Computed values

Ni substituting for Ru at the Σ9 (221)[1-10] symmetric tilt grain boundary in CsCl-type RuAl, most stable site, one solute atom per 0.80 nm²
functional: r2SCAN
shortest Ni-Al distance from the solute: 2.31 Å
shortest Ni-Ru distance from the solute: 2.86 Å
Bader charge of the Ni solute: -1.31 e
Voronoi volume of the Ni solute: 13.2 Å³